With r2SCAN+rVV10, we obtain for As$_4$GeSn$_2$ (space group I-4) a crystallographic density D$_x$ of 5.58 g/cm3, a ΔE vs. competing phases of 37 meV atom⁻¹ and a cohesive energy per atom of 3.36 eV per atom. With LAK, we obtain for chalcopyrite BeP$_2$Si a crystallographic density D$_x$ of 2.43 g/cm3 and a ΔE vs. competing phases of -147 meV atom⁻¹. With r²SCAN, we obtain for Nb$_4$Si (space group R-3) (spin-unpolarized) a crystallographic density D$_x$ of 7.86 g/cm3, a cohesive energy per atom of 6.43 eV per atom and a density of states at the Fermi level of 0.826 per eV per atom. When Nb4Si (hexagonal) is measured, the density is 8.01 g/cm³ (theoretical density). Calculations on RhSbSi (space group C2/m) with r2SCAN+rVV10 yield a crystallographic density D$_x$ of 7.24 g/cm3, a ΔE vs. competing phases of 100 meV atom⁻¹, a cohesive energy per atom of 4.96 eV per atom and a density of states at the Fermi level of 0.34 per eV per atom. Calculations on CY (space group I-42d) with r2SCAN+rVV10 yield a crystallographic density D$_x$ of 5.24 g/cm3, a ΔE vs. competing phases of 116 meV atom⁻¹, a cohesive energy per atom of 6.39 eV per atom and a density of states at the Fermi level of 0.27 per eV per atom. With r²SCAN, we obtain for Cu$_4$HfO$_4$ (space group Pcca) a crystallographic density D$_x$ of 7.21 g/cm3, a ΔE vs. competing phases of 79 meV atom⁻¹ and a cohesive energy per atom of 5.23 eV per atom. Calculations on LaFeCoP2 (space group I-4m2) with PBEsol yield a crystallographic density D$_x$ of 6.84 g/cm3, a ΔE vs. competing phases of -16 meV atom⁻¹ and a density of states at the Fermi level of 0.46 per eV per atom. Calculations on GaN$_3$Zn$_3$ (space group P6$_3$/mmc) with r²SCAN yield a crystallographic density D$_x$ of 5.91 g/cm3, a ΔE vs. competing phases of 111 meV atom⁻¹, a cohesive energy per atom of 3.19 eV per atom and a density of states at the Fermi level of 0.02 per eV per atom. Calculations on Mg$_3$Rh$_2$Sb$_4$ (space group P1) with r2SCAN+rVV10 yield a crystallographic density D$_x$ of 6.15 g/cm3, a ΔE vs. competing phases of 119 meV atom⁻¹, a cohesive energy per atom of 3.56 eV per atom and a density of states at the Fermi level of 0.33 per eV per atom. Calculations on CsFeMoO5 (space group P212121) with r²SCAN yield a crystallographic density D$_x$ of 3.41 g/cm3, a ΔE vs. competing phases of 60 meV atom⁻¹ and a cohesive energy per atom of 5.16 eV per atom. Calculations on GeHfIn$_2$Te$_6$ (space group P2$_1$/m) with r²SCAN yield a crystallographic density D$_x$ of 6.37 g/cm3, a ΔE vs. competing phases of 48 meV atom⁻¹, a cohesive energy per atom of 3.36 eV per atom and a density of states at the Fermi level of 0.15 per eV per atom. Calculations on IrO$_5$P$_2$ (space group P-1) with r2SCAN+rVV10 yield a crystallographic density D$_x$ of 5.40 g/cm3, a ΔE vs. competing phases of 152 meV atom⁻¹ and a cohesive energy per atom of 5.36 eV per atom. Calculations on GeO$_7$Sb$_2$ (space group C222$_1$) with r2SCAN+rVV10 yield a crystallographic density D$_x$ of 6.60 g/cm3 and a cohesive energy per atom of 4.55 eV per atom. With r2SCAN+rVV10, we obtain for O$_5$SnZn$_4$ (space group R-3m) a crystallographic density D$_x$ of 6.47 g/cm3, a ΔE vs. competing phases of 242 meV atom⁻¹, a cohesive energy per atom of 3.83 eV per atom and a density of states at the Fermi level of 0.31 per eV per atom. Calculations on Ge$_5$Mn$_3$Zn$_2$ (space group P2$_1$/m) with r²SCAN yield a crystallographic density D$_x$ of 6.73 g/cm3, a ΔE vs. competing phases of 74 meV atom⁻¹, a cohesive energy per atom of 3.23 eV per atom and a density of states at the Fermi level of 0.37 per eV per atom. Calculations on O$_3$W (space group P31c) with r2SCAN+rVV10 yield a crystallographic density D$_x$ of 6.58 g/cm3, a ΔE vs. competing phases of 24 meV atom⁻¹ and a cohesive energy per atom of 6.52 eV per atom. Experimentally, O3W (P21/c) has a density of 7.16 g/cm³ (specific gravity) and a cohesive energy of 2439.8 kJ/mol (enthalpy of atomisation at 298.15 K).